Computed values

trigonal SrTiV$_{2}$O$_{8}$ [No. 164] / r²SCAN0 / calculated VBM–CBM gap: 4.91 eV
trigonal CdZn$_{2}$S$_{2}$Te [No. 156] / DFT-PBEsol / calculated VBM–CBM gap: 0.23 eV